formula  system  theory  remark  base-10 logarithm of the unimolecular rate constant from the adsorbed state in s⁻¹ at 250 °C
methylated amorphous SiO2 (a model of SiOCH), with 2.8 Si-CH3 and 1.4 OH per nm²  reaction [C2H3O2]* + Ru(C6H6)(chd) → [C2H3O2]Ru(C6H6)* + chd (Ru(C6H6)(chd) = (benzene)(1,3-cyclohexadiene)ruthenium) at a full inhibitor layer of acetic acid (bound by AcOH + OH* → C2H3O2* + H2O; 0.7 per nm²), 1.45 nm² cell, gas at 10 Pa  transition-state theory on ωB97M-V//r2SCAN+rVV10  not checked against measurements; from a constrained structure, not a true saddle; one patch of a glass that a learned potential made; the products lie above the transition state; the slab may have a lower form; with estimated vibrations  -20.5